Computed values

rhombohedral InSbTe₃ (R3m) by HSE06+D3 => calculated minimum direct band gap 0.72 eV, D_calc 6.88 g/cc, decomposition energy (negative if stable) 2 meV atom⁻¹
m-Li₂O₃Zr by r²SCAN => ε_elec from r2SCAN 3.87